Simulation summary

Within r²SCAN+rVV10, Ag1 Bi1 I2 O1 [P4/nmm] is found to have a volume of 26.1 Å³ per atom. H2 O3 Sn1 [P1] was studied in r²SCAN+rVV10, where its magnetic moment equals 0.00 μB per atom. Pa4C3 [R-3m] was studied in r2SCAN, where its magnetic moment equals 0.00 μB per atom. Within r2SCAN, Ge2 Ir2 La1 [C2/m] (no spin) is found to have a volume of 20.7 Å³ per atom. Zr2WFe3 [P63/mmc] was studied in PBE, where its formation energy equals -0.21 eV per atom. Within r²SCAN+U, Ca1 Co1 F6 [Fm-3m] is found to have a largest atomic moment of 0.88 μB, a magnetisation of 0.09 T and a lead of parallel spins over the best other order of 0.0 meV per magnetic atom. Li2IrO4 [P2/c] was studied in r2SCAN, where its density equals 6.03 g/cm³ and its cohesive energy equals 4.47 eV/atom. Within r2SCAN, Cr3 H2 O8 Os1 [C2/m] is found to have a volume of 8.9 Å³ per atom. Within PBE, Mn1 Na2 O6 Te1 [P-31c] is found to have a largest atomic moment of 2.38 μB, a magnetisation of 0.00 T and a lead of parallel spins over the best other order of -8 meV per magnetic atom. Cr1 F7 Ge1 [Imma] was studied in r²SCAN+U+rVV10, where its magnetic moment equals 0.00 μB per atom. Fe2 Ge2 Th1 [I4/mmm] was studied in r2SCAN, where its density equals 9.21 g/cm³, its energy above competing phases equals -7 meV/atom, its cohesive energy equals 5.03 eV/atom and its states at Fermi level equals 0.36 per eV per atom. Within PBEsol, harmonic, F6 Li2 Rb1 Y1 [P4/mmm] is found to have a lowest optical phonon at Γ (negative if imaginary) by PBEsol of -114 cm⁻¹, a highest phonon at Γ without the LO shift by PBEsol of 509 cm⁻¹, a lowest phonon among the waves that double the cell (negative if imaginary) by PBEsol of -165 cm⁻¹, a most imaginary phonon (negative, or 0 if there is none) by PBEsol of -165 cm⁻¹ and a top of the phonon spectrum by PBEsol of 545 cm⁻¹.